DFT results

compound  system  theory  remark  Ga 2p3/2 core-level shift with respect to the substrate line [eV]
amorphous InGaZnO4 with 6.9 OH per nm²  surface Ga atom (bonded to 4 O, and to O of the adsorbate; 2.6 Å below the adsorbate-free surface's top heavy atom) beside intact adsorbed EtOH, coverage 0.86 per nm²  PBEsol ΔSCF on r2SCAN+rVV10 geometries  its lab check passed, but had no case like this; one small patch, and a learned potential made the glass; the surface is metastable, as it has a lower form  0.49
hydroxylated β-Ga2O3(010), with 5.8 terminal OH and 5.8 bridging OH per nm²  surface Ga atom (bonded to 4 O; 1.6 Å below the surface's top heavy atom; one of 4 alike)  HSE06 ΔSCF on r2SCAN+rVV10 geometries  its lab check passed, but had no case like this  -0.01
bare GaN (101̄0) substrate  surface Ga atom (bonded to 3 N, and to Cl of the adsorbate; 0.1 Å below the adsorbate-free surface's top heavy atom; one of 3 alike) beside the adsorbed product of the step HfCl4 → HfCl3* + Cl*, surface concentration Γ = 1.01 nm⁻²  PBEsol ΔSCF on r2SCAN+rVV10 geometries  its lab check passed, but had no case like this; the product may have lower forms  0.36
GaAs(100)-(2×2), ending in As dimers with one H each  surface Ga atom (bonded to 4 As; 1.6 Å below the surface's top heavy atom; one of 8 alike)  PBEsol ΔSCF on r2SCAN+rVV10 geometries  its lab check passed, but had no case like this  0.06